Computed values

LaH$_2$I$_3$ (C2/m) by r2SCAN+rVV10 => volume 36.6 Å³/atom
VSbSe$_4$ (C2/m) by r2SCAN+rVV10 => volume 24.4 Å³/atom
Ru$_5$Ir (P$\bar{6}$2m) by DFT (r2SCAN) => volume 13.6 Å³/atom
C24H30Fe4O14 (P-1) by r2SCAN+rVV10 => volume 8.9 Å³/atom
Sr$_2$IrIn (Amm2) by DFT (r2SCAN) => volume 30.7 Å³/atom
Dy$_2$HoIn$_3$Te$_6$ (C2/m) by r2SCAN+rVV10 => volume 33.0 Å³/atom
La2Pd6Zn (P-3m1) by DFT (r2SCAN) => volume 18.9 Å³/atom
YZrCo$_6$B$_4$ (Pmmm) by DFT (r2SCAN) => volume 10.5 Å³/atom